DFT results

Calculations on FeCo₃Si₂ (C2/m, #12) with HSE12s yield an electronic DOS in a window of about ±0.2 eV centered on the Fermi energy of 0.098 states/eV per atom, a spin polarization near the Fermi level of 79.87 % and a largest local spin magnetic moment μ_spin of 3.423 Bohr magnetons.